First-principles data

crystal & space group & method & average interband dielectric loss factor ε″ over the 800–2500 nm band \\
\hline
MgHf6In & P4/mmm & DFT (r2SCAN) & 50 \\
Pd$_{5}$Au$_{2}$Te (palladium gold telluride) & #139 & DFT (r2SCAN) & 33 \\
PtSn2 & Pnnm & DFT (r2SCAN) & 24 \\
Y$_{2}$ScSi$_{2}$ (yttrium scandium silicide) & #127 & DFT (r2SCAN) & 20 \\
La4Rh2Pd5 & P2/m & DFT (r2SCAN) & 26 \\
intermetallic Cu$_{4}$Au & #87 & DFT (r2SCAN) & 12 \\
intermetallic SrIr & #63 & DFT (r2SCAN) & 11 \\
Ca2Pd6Bi & C2/m & DFT (r2SCAN) & 37 \\
BaP$_{5}$ (barium phosphide) & #11 & r²SCAN+rVV10 & 3.1 \\
Sc$_{2}$SbTe & #166 & r²SCAN+rVV10 & 5.4 \\
Zr$_{3}$SiN & #63 & DFT (r2SCAN) & 31 \\
Cs$_{3}$Pb$_{4}$F$_{12}$ (cesium lead fluoride) & #229 & DFT (r2SCAN) & 0.05 \\
intermetallic MgPt$_{9}$Al$_{2}$ & #123 & DFT (r2SCAN) & 30 \\
Ca3AgZn8 & R3m & DFT (r2SCAN) & 53 \\
ZrPd8Ga2 & C2/m & DFT (r2SCAN) & 43 \\
MgSi (magnesium silicide) & #11 & DFT (r2SCAN) & 8.3 \\